Computed values

Crystal; Symmetry; Case; Method; Tensile surface stress τ averaged over in-plane directions [N/m]
tetragonal BaPd₂Sb₂; P4/nmm, #129; (101) facet, PdSb termination above PdSb and 2 Ba; DFT (r2SCAN); 0.6
MnTa2Se4; C2/m; (20-1) surface, ending in Se over Se and Ta; DFT (r2SCAN); 1.3
tetragonal Cd₅TeS₄; I4̄m2, #119; (1110) facet, Cd₅TeS₄ termination above Cd₅TeS₄; r2SCAN+rVV10; 0.2
Zr3Se; P42/n; (100) surface, ending in Zr over Se; DFT (r2SCAN); 2.2
monoclinic Ni₄Ge₃Si; P2₁/m, #11; (101̄) facet, Ge termination above Ni; DFT (r2SCAN); 2.1
tetragonal RuIrO₄; I4₁md, #109; (110) facet, 2 O termination above RuIr; DFT (r2SCAN); 1.7
hexagonal TiGe₂; P6₂22, #180; (112̄1) facet, TiGe₂ termination above TiGe₂ and TiGe₂; DFT (r2SCAN); 0.8
orthorhombic Na₂Li₂B₂O₅; Cmcm, #63; (001) facet, a half layer of Na termination above Li; DFT (r2SCAN); 0.4
monoclinic CoTi₂S₄; C2/m, #12; (100) facet, a half layer of Co termination above 2 S; DFT (r2SCAN); -0.7
ThNiSn; F-43m; (110) surface, ending in ThNiSn over ThNiSn; DFT (r2SCAN); 1.5
Cu2BeSiTe4; I-42m; (102) surface, ending in Cu2BeSiTe4 over Cu2BeSiTe4; r2SCAN+rVV10; 0.9
rhombohedral Sn₃Te₄; R3̄m, #166; (101̄1) facet, Te termination above Sn and Te; r2SCAN+rVV10; 0.6